{"formula": "columbite-type MgV2O6", "sg": "Pbcn", "xc": "r²SCAN", "B/G": 2.23, "longitudinal wave velocity [km/s]": 7.65, "S-wave velocity VS [km/s]": 4.05, "Debye velocity [km/s]": 4.53, "θ_Debye [K]": 624, "theoretical minimum κL [W m-1 K-1]": 1.9}
{"formula": "HgNiCl5", "sg": "C2/c", "xc": "HSE", "calculated min. direct gap [eV]": 1.30, "calculated band-gap energy (incl. SOC) [eV]": 1.27}
{"formula": "RhClF8", "sg": "P-1", "xc": "r2SCAN+rVV10", "mean net atomic charge of Rh from Bader analysis [e]": 2.27, "mean net atomic charge of Cl from Bader analysis [e]": 1.44, "mean net atomic charge of F from Bader analysis [e]": -0.46}
{"formula": "YCl2F", "sg": "Immm", "xc": "HSE", "calculated min. direct gap [eV]": 5.86, "calculated band-gap energy (incl. SOC) [eV]": 5.68}
{"formula": "Ti5Ge2Si2", "sg": "Cmce", "xc": "r²SCAN", "Ti 3d electron count per atom (filled states)": 3.0, "Ti 3d-band center vs. EF (occupied states) [eV]": -1.74, "Ge 4s electron count per atom (filled states)": 1.4, "Ge 4s-band center vs. EF (occupied states) [eV]": -8.82, "Ge 4p electron count per atom (filled states)": 3.1, "Ge 4p-band center vs. EF (occupied states) [eV]": -2.73}
{"formula": "C14H14Cl2N2OZn", "sg": "P-1", "xc": "r2SCAN+rVV10", "electron effective mass [m₀]": 12.00}
{"formula": "Nb14WGa", "sg": "P4/mmm", "xc": "r²SCAN", "dNN(Nb–W) [Å]": 2.81, "nearest-neighbour Nb–Nb distance [Å]": 2.82, "dNN(Nb–Ga) [Å]": 2.87}
{"formula": "CdAl2B28", "sg": "P1", "xc": "r²SCAN", "nearest-neighbour B–B distance [Å]": 1.72, "dNN(Al–B) [Å]": 2.04, "dNN(Cd–B) [Å]": 2.40}